Computed values

Within rev-vdW-DF2, the reaction SiFI* → SiF* + I* on Ni/Si-terminated NiSi(010) (axes b < a < c) is found to have a Si–I distance in the transition state, breaking bond of 2.95 Å, a magnitude of the imaginary vibrational wavenumber at the saddle point, slab kept rigid of 155 cm^-1, a net charge on the adsorbate at the saddle point (Bader partitioning) of -0.27 e and a zero-point energy correction to the forward activation energy of -0.02 eV.